Computed values

* PuI3, sheet: PBEsol (remark: without LO-TO splitting) highest-frequency Γ mode without LO–TO splitting 135 cm⁻¹
* V2MoO8 [P1, No. 1], atomic ordering with P1 symmetry: MACE-MPA-0 (machine-learned potential) Debye temperature derived from elastic moduli 420.9 K
* molybdenum ditelluride [P-6m2, No. 187], at 2 gigapascals: r2SCAN+rVV10 effective mass of electrons 0.49 m_e
* Lu2Ge2O7 [P43212]: vdW-DF-cx (remark: doubtful: it includes the strain energy of another functional's geometry) enthalpy of formation -2.68 eV atom⁻¹
* WPd7 [I4/mmm, No. 139]: r2SCAN unit-cell parameter a 3.932 angstrom, c-axis lattice parameter 15.49 angstrom, calculated density 12.88 g/cm³, average nearest-neighbor distance 2.722 angstrom, shortest bond length from Pd to its first coordination sphere 2.703 angstrom, largest Pd–ligand distance in the first coordination shell 2.843 angstrom
* In2Ga2P3As [Pm, No. 6], under biaxial strain of +1.5% in the (001) plane: r2SCAN theoretical electronic band gap 0.57 eV
* BaAgAsO4 [P-42c, No. 112]: PBEsol optical absorption threshold at 10 per micron 4.250 eV, 589 nm reflectivity 10.36 %, real part of the complex refractive index at 589 nm 1.949, optical extinction coefficient at a wavelength of 589 nm 0.034, real part of the complex refractive index at 193 nm 2.009, optical extinction coefficient at a wavelength of 193 nm 0.702
* Xe [Im-3m], +1.2% shear strain between [001] and [110]: HSE06+D3 (remark: doubtful) harmonic mean of the directional hole effective masses 2.061 m_e
* Rb2Pt3S4 [Fmmm, No. 69], under biaxial strain of -2% in the (001) plane: LDA strain energy per atom 5.889 meV atom⁻¹, average in-plane stress (tensile positive) -2.025 GPa
* TiVSnS6 [R3, No. 146]: r2SCAN+rVV10 mean atomic volume 20.3 Å³/atom
* Mg3SnSi2O8 [C2/m, No. 12]: PBEsol+U theoretical min. direct gap 2.559 eV
* MnAl6Ge2 [P-62m, No. 189]: HSE06 c33 150.5 GPa, c44 64.56 GPa, Poisson's ratio (Voigt–Reuss–Hill average) 0.253, longitudinal wave velocity of the polycrystalline aggregate 6.483 km s⁻¹, polycrystalline shear wave velocity 3.727 km s⁻¹, Debye temperature derived from elastic moduli 491.7 K